Calculated properties

[RPBE on r2SCAN geometries] hexagonal molybdenum phosphide (MoP) (P6̄m2, hexagonal), Si in an interstitial position (Siᵢ) (remark: not checked against measurements): solution energy (against bulk Si) = 4.61 eV
[r2SCAN+rVV10] pristine Co(0001) slab, band of the C-C stretch of CH bonded to two C (mixed with the bend of CH bonded to two C and Co; the highest in wavenumber of 4 such; 2 modes per cell) at the reacting site after the step aniline → NHPh* + H* (aniline dissociates at a bond to H), supercell cross-section 0.8 nm² (remark: such values missed their lab check in r2SCAN+rVV10; the product may have lower forms): harmonic wavenumber of the band's lowest mode = 1439 cm-1, harmonic wavenumber of the band's highest mode = 1457 cm-1
[r2SCAN-D4/SMD//B3LYP-D4] the aqueous cleavage of the Sn-O bond of Sn(OH)2F-OSn(OH)3 (a cluster model of SnO2) by HCl, 3 further explicit waters, etchant at 1 mol/L, its parts already together, a path on which the metal first binds the new group (remark: this method missed its lab check; includes the metal's uptake of water; the metal may hold too few waters; forms with a further bridge, which can be much lower, were left out): Gibbs energy of the reactant complex relative to the separated reactants (25 °C) = -104.1 kJ/mol, Gibbs energy of the first transition state relative to the separated reactants (Sn-Cl forms, 25 °C) = -88.3 kJ/mol, Gibbs energy of the intermediate relative to the separated reactants (with the bond whole and a new group other than water on the metal, 25 °C) = -152.3 kJ/mol, Gibbs energy of the second transition state relative to the separated reactants (Sn-O breaks, 25 °C) = -103.9 kJ/mol, Gibbs energy of the product complex relative to the separated reactants (25 °C) = -122.7 kJ/mol
[rev-vdW-DF2] pristine (111) facet of Pt, ordered monolayer of the phosphonic acid C18H39O3P (R-PO(OH)2 → RPO3* + H2, R = octadecyl), molecular coverage 4.28 nm⁻², 2 per periodic cell (remark: this kind of calculation missed its lab check): monolayer thickness (from the uncoated surface's top atom to the molecules', not counting H) = 20.1 Å
[LAK on r2SCAN geometries] a-In-Ga-O (cation ratio In:Ga = 1:2), Ga atom (bonded to 4 O; 3.42 Å from the defect) at interstitial H (charge -1; as H on metal; nearest metals In at 1.8 Å, In at 1.9 Å, Ga at 2.6 Å, Ga at 3.0 Å and Ga at 3.1 Å) (remark: such values missed their lab check; a learned potential made the glass; usually not the lowest form at this charge; includes a lasting rearrangement of the glass): quadrupole coupling C_Q of ⁷¹Ga = 19.9 MHz
[HSE06] near-interfacial V_O in an amorphous La₂O₃/SiO₂ bilayer, both layers amorphous, 3.1 Å from interface 1 in a-La₂O₃, coordinated by 4 La (remark: one site in one model; the glass itself may hold the carrier; this method missed its lab check; includes rebonding): vertical level above valence band of amorphous La2O3 (charge 0 to +1) = 3.12 eV, relaxation energy after the vertical transition (charge 0 to +1) = 1.03 eV, mass-weighted displacement ΔQ between the charge states (+1/0) = 7.4 amu^½ Å
[HSE06 on r2SCAN geometries] hexagonal aluminum nitride (AlN) (P6₃mc, hexagonal), Mg interstitial at a threading edge dislocation, Burgers vector 1/3⟨11-20⟩, line along [0001], glide plane (1-100), core structure: 4 ring, one defect per 10.0 Å of line (remark: not checked against measurements): transition level above the bulk valence band (0/-1, in the bulk) = 5.36 eV, transition level above the bulk valence band (-1/-2, in the bulk) = 5.46 eV
[PBEsol] monoclinic zirconia (P2₁/c, monoclinic), Hf in an interstitial position (Hfᵢ), most stable configuration on the diffusion path (remark: a rival form or path lies close; not checked against measurements): relaxation volume (charge +2, Fermi level at the valence band top) = 14.9 Å³, relaxation volume (charge +2, Fermi level at the conduction band bottom) = 16.8 Å³
[r2SCAN] VN (P-6m2), interstitial Mg (remark: a structure wasn't relaxed in its final electronic state): magnetic moment of Mg = 0 μB, relaxation volume = 15.7 Å³, shortest Mg-N distance = 1.78 Å, shortest Mg-V distance = 2.21 Å
[LAK on r2SCAN geometries] amorphous indium gallium zinc oxide with an atomic ratio of In:Ga:Zn = 2:3:1, O atom (bonded to 1 In and 2 Ga; 3.02 Å from the defect) at an O vacancy holding two H (charge +2; as one H on metal and a hydroxyl; the missing O was bonded to 2 In and 2 Ga; nearest metals Ga at 1.9 Å, Ga at 2.4 Å, In at 2.5 Å, In at 3.0 Å and In at 3.4 Å) (remark: such values missed their lab check; a learned potential made the glass): quadrupole coupling C_Q of ¹⁷O = 3.90 MHz
[rev-vdW-DF2] β-Si₃N₄(0001) with 6.0 NH₂/nm² and 6.0 NH/nm², band of the scissor of NH2 bonded to Si (the lower in wavenumber of 2 such; one mode per cell) at the reacting site after the step N-H* + N-Hf(NH2)3* → (N)2Hf(NH2)2* + NH3 (earlier: HfCl4 binds at N-H and loses Cl as HCl, then NH3 replaces the grafted group's Cl with NH2, releasing HCl (three times)), supercell cross-section 1.5 nm² (remark: such values missed their lab check in r2SCAN+rVV10; the product may have lower forms): harmonic wavenumber = 1480 cm-1
[RPBE//r2SCAN+rVV10] hydroxylated β-Ga2O3(010), with 5.8 terminal OH and 5.8 bridging OH per nm², reaction O-H* + AlCl3 → O-AlCl2* + HCl (first ligand exchange), 1.37 nm² cell (remark: r2SCAN+rVV10 missed its lab check on barriers; a lower path may exist; the path ends above the lowest product, and the step's own rise may be far lower; the saddle may be that of another motion): overall barrier (largest rise from any state to a later one, desorption included) = 0.67 eV
[HSE06 on r2SCAN geometries] a-Ga-Zn-O (cation ratio Ga:Zn = 1:5), O atom (bonded to 4 Zn; 3.19 Å from the defect) at an O vacancy (charge +2; the missing O was bonded to 4 Zn; nearest metals Zn at 2.3 Å, Zn at 2.4 Å, Zn at 2.6 Å, Zn at 3.3 Å and Zn at 3.4 Å) (remark: such values missed their lab check; a learned potential made the glass): quadrupole coupling C_Q of ¹⁷O = -3.41 MHz
[PBEsol] α-cristobalite SiO2(101) with 4.9 single silanols per nm², band of the bend of OH bonded to Si (mixed with the Si-O stretch of OH bonded to Si; 2 modes per cell) at the reacting site after the step O-HfI3* + H2O → O-HfI2(OH)* + HI (earlier: HfI4 binds at O-H and loses I as HI), 1.6 nm² cell (remark: not checked against measurements; the product may have lower forms; rough, from few k-points): infrared intensity (per cell, summed over both in-plane directions) = 400 km/mol
[HSE06 on r2SCAN geometries] additional Y atom in carbon-doped oxide (SiCOH) with one methyl per Si atom, EF = E_CBM − Eg/2 (remark: not checked against measurements; the glass is a bond-switching model; a higher charge may be more stable): most stable charge state = 1 e
[r2SCAN+rVV10] hydroxylated monoclinic HfO₂(001) surface (7.6 bridging OH/nm²), F atom (bonded to 2 Hf of the surface) of reacted NF3 (split into NO (with O from the slab, on O) and 3 × F (on Hf)), surface coverage 0.95 nm⁻² (remark: other products may be lower): shortest bond length F-Hf (to the surface) = 2.13 Å, longest bond length F-Hf (to the surface) = 2.17 Å, height above the adsorbate-free surface's top heavy atom = -0.1 Å
[binary-encounter-Bethe (BEB) theory on G0W0 levels//ωB97X-D3(BJ)] gaseous SiF4, name: silicon tetrafluoride (remark: not checked against measurements): electron-impact ionization rate coefficient (Maxwellian electrons, kT = 2 eV) = 6.8e-18 m³/s, electron-impact ionization rate coefficient (Maxwellian electrons, kT = 3 eV) = 1.6e-16 m³/s, electron-impact ionization rate coefficient (Maxwellian electrons, kT = 5 eV) = 2.4e-15 m³/s, electron-impact ionization rate coefficient (Maxwellian electrons, kT = 10 eV) = 2.3e-14 m³/s
[r2SCAN] amorphous indium gallium zinc oxide with an atomic ratio of In:Ga:Zn = 1:3:2, Ga atom (with a share of the trapped electrons; neighbours O at 1.84, 1.89 and 1.91 Å; nearest metal In at 2.70 Å; 1.37 Å from the defect) at an O vacancy with one H 3.8 Å away (charge -1; as H on metal; the missing O was bonded to 3 Ga; the metals nearest to the vacant site are Ga at 1.4 Å, In at 2.1 Å, Zn at 2.4 Å, Ga at 3.3 Å and Ga at 3.4 Å) (remark: not checked against measurements; a learned potential made the glass; metals trap two of the electrons, and in HSE06 such forms are almost never as stable as charge +1; without the cell's charged background, about 0.2 eV higher per unit of positive charge; with the core hole its sign may differ): initial-state Ga 1s binding-energy shift (relative to its element's mean in the defect-free film) = -0.10 eV, initial-state Ga 1s binding-energy shift (relative to the same atom without the defect) = -0.04 eV
[rev-vdW-DF2] the reaction CH2NH* → CHNH* + H* on Al-terminated NiAl(100): C-H distance in the transition state (breaking bond) = 1.60 Å, magnitude of the transition state's imaginary frequency (rigid slab) = 700 cm-1, net Bader charge on the adsorbate in the transition state = -1.59 e, zero-point correction to the forward barrier = -0.16 eV
[RPBE//rev-vdW-DF2] the reaction Ir(acac)(CO)2* → Ir(CO)2* + acac* on Ir(111) precovered with 11.2 Al per nm², 1.61 nm² cell, acac: acetylacetonate (remark: the surface itself rearranges; the layer rearranges into a higher form than its reference, and a lower one may exist; the search may have missed a lower arrangement of the layer; no saddle was found on the path): energy of the proposed path's top relative to the gas-phase reactant = -1.74 eV
[r2SCAN] o-ZrO₂ (Pca2_1) anion-doped with S on 3.12% of the anion sublattice, no applied stress, Zr₃₂O₆₂S₂ supercell, polarization reversed uniformly by way of the tetragonal phase (remark: not checked against measurements; the tetragonal structure is distorted): switching barrier = 70.8 meV per formula unit, energy of the reversed state relative to the start, with the dopants left in place = 0.0 meV per formula unit, spontaneous polarization (half the charge switched along c) = 58.2 μC/cm²
[r2SCAN] cubic Zn₄SeS₃ (P4̄3m, cubic), Si substitutional on S (Si_S), alloy with ordered site occupancies: distance from the Si atom to its nearest neighbour, S (charge +4) = 2.29 Å, displacement of the Si atom from the lattice site (charge +4) = 1.98 Å, distance from the Si atom to its nearest neighbour, S (charge +2) = 2.26 Å, displacement of the Si atom from the lattice site (charge +2) = 1.30 Å
[PBE0-D3(BJ) on r2SCAN+rVV10 geometries] glassy La₂O₃, reaction La-O + H2O → La-OH + H-O of one molecule with one La-O bond, one typical site with d(La–O) = 2.34 Å, CN(attacked La) = 7 O, CN(leaving O) = 4 La, ∠La–O–La = 96°, 102° and 102° to this bond (remark: not checked against measurements; a learned potential made the glass; other bonds change too; the search is unsure in glasses with a metal): energy of the molecule beside the bond before it reacts (relative to the free gas and the empty glass) = 0.23 eV
[RPBE//rev-vdW-DF2] reaction SiCl4* → SiCl3* + Cl* on Si-terminated CoSi2(111) precovered with 2.7 Me-amd per nm², 1.49 nm² cell, Me-amd: N,N'-dimethylacetamidinate (remark: the layer has a lower arrangement that the search missed; the barrier may be too low, as DFT didn't follow the whole path): activation barrier from the adsorbed reactant = 1.22 eV, energy of the transition state relative to the gas-phase reactant = 1.06 eV
[ωB97X-D3(BJ)] complex of Zr(SiCl₃)F₃ with SiCl₃F resulting from gas-phase silyl group transfer between ZrF₄ and Si₂Cl₆, singlet state: Si-F distance (bond that the reaction forms) = 1.62 Å, Si-F Mayer bond order (bond that the reaction forms) = 0.95
[r2SCAN] cubic ruthenium monosilicide (RuSi) (Pm3̄m, cubic), Be solute, element-rich limits at μi = μi(pure element) or where a vacancy formation energy reaches zero, other compounds neglected (remark: this method missed its lab check; this route is in doubt): equilibrium activation energy of diffusion by Ru vacancies, from its most stable site (Ru-rich) = 6.92 eV, equilibrium activation energy of diffusion by Ru vacancies, from its most stable site (Si-rich) = 6.11 eV
[rev-vdW-DF2] SiH₂I₂* → SiH₂I* + I* on Cl-precovered, Si-terminated NbSi₂(101̄2) (9.1 Cl/nm²), cell cross-section 1.53 nm^2 (remark: this method missed its lab check on clean surfaces' barriers; the surface itself rearranges; the layer rearranges into a lower form than its reference; it may split as it lands; the layer has a lower arrangement that the search missed; counts from the reactant's rearranged layer; the top may be too high, as its layer is in a higher form than the reactant's; the search may have missed a lower arrangement of the layer; may include a further rebuilding of the surface): activation barrier from the adsorbed reactant = 2.71 eV
[r2SCAN+rVV10] hydroxylated (001) surface of anatase TiO₂ with 4.7 terminal OH groups per nm², Cl atom (bonded to Hf, and to Ti of the surface; one of 3 alike) of intact adsorbed HfCl4, surface coverage 0.78 nm⁻² (remark: the real surface's full reconstruction is left out): bond length Cl-Hf = 2.52 Å, bond length Cl-Ti (to the surface) = 2.65 Å, height above the adsorbate-free surface's top heavy atom = 0.9 Å
[r2SCAN+rVV10] pristine molybdenum (110) substrate, Ti atom (in I3Ti; bonded to 3 I, and to 4 Mo of the surface) of reacted TiI4 (split into I3Ti (on Mo) and I (on Mo)), surface coverage 0.89 nm⁻² (remark: other products may be lower): shortest bond length Ti-I = 2.82 Å, longest bond length Ti-I = 3.12 Å, shortest bond length Ti-Mo (to the surface) = 2.54 Å, longest bond length Ti-Mo (to the surface) = 3.42 Å, height above the adsorbate-free surface's top heavy atom = 2.0 Å
[r2SCAN] orthorhombic titanium monosilicide (TiSi) (Pnma, orthorhombic), (010) slab, FeB-type structure, axes b < c < a, 18.2 Å slab, relaxed in the 1×1 cell, cut between atomic planes 1.82 Å apart, with Ti and Si outermost on both sides, for the Ti atom 1.86 Å below the outermost atom: outward displacement from the bulk site = 0.05 Å, lateral displacement from the bulk site = 0.03 Å, Bader charge = 1.22 e, shortest Ti-Si distance = 2.558 Å
[r2SCAN with half a core hole] a-In-Zn-O (cation ratio In:Zn = 5:1), O atom (neighbours In at 2.04 Å (which has 5 O), In at 2.12 Å (5 O), In at 2.27 Å (6 O), Zn at 2.35 Å (5 O); 2.58 Å from the defect) at an O vacancy (charge +2; the missing O was bonded to 3 In and 1 Zn; nearest metals Zn at 2.1 Å, In at 2.4 Å, In at 2.5 Å, In at 2.6 Å and In at 3.1 Å) (remark: such values missed their lab check; a learned potential made the glass): shift of the onset of the O K-edge absorption (relative to the same atom without the defect) = -0.36 eV, shift of the centroid of the O K-edge absorption (relative to the same atom without the defect) = -0.23 eV
[r2SCAN] Aurivillius-phase strontium bismuth tantalate (Cmc2₁, orthorhombic), Mn substitutional on Bi (Mn_Bi): distance from the Mn atom to its nearest neighbour, O (charge +4) = 1.57 Å, displacement of the Mn atom from the lattice site (charge +4) = 0.91 Å, distance from the Mn atom to its nearest neighbour, O (charge +3) = 1.56 Å, displacement of the Mn atom from the lattice site (charge +3) = 0.88 Å, distance from the Mn atom to its nearest neighbour, O (charge +1) = 1.82 Å, displacement of the Mn atom from the lattice site (charge +1) = 1.65 Å